Calculated properties

TlBeCl3 in C2/m; r2SCAN+rVV10; me* 0.54 m_e
Cs3TeF in Pm-3m; r2SCAN+rVV10; E_above_hull 0.0 meV per atom; E_coh per atom 3.12 eV atom⁻¹; mass per unit volume 4.70 g/cc; heat of formation with spin-orbit effects included -1.969 eV atom⁻¹
Cs3Li2ScBr8 in P-3m1; r2SCAN+rVV10; formation energy -1.92 eV atom⁻¹
TiNiB in Cmcm; r2SCAN meta-GGA; absorptive part of the interband relative permittivity at 0.5 eV 37; absorptive part of the interband relative permittivity at 0.75 eV 25; absorptive part of the interband relative permittivity at 1 eV 19; absorptive part of the interband relative permittivity at 1.25 eV 23; absorptive part of the interband relative permittivity at 1.5 eV 23; absorptive part of the interband relative permittivity at 2 eV 23